## bare (0001)-oriented ruthenium surface, surface Ru atom (bonded to H and 9 Ru; level with the adsorbate-free surface's top heavy atom; one of 3 alike) beside the adsorbed product of the step H2O → OH* + H* (H2O dissociates at a bond to H), at a coverage of 0.99/nm²
r²SCAN ΔSCF on r²SCAN+rVV10 geometries results
remark: the product may have lower forms
core-level Ru 3d5/2 binding energy (from the Fermi level, calibrated to one measured line): 279.70 eV
core-level Ru 3d5/2 binding-energy shift (relative to the substrate's own line): -0.29 eV
initial-state part of the Ru 3d5/2 shift (relative to the substrate's own line): -0.22 eV
final-state (screening) part of the Ru 3d5/2 shift (relative to the substrate's own line): -0.07 eV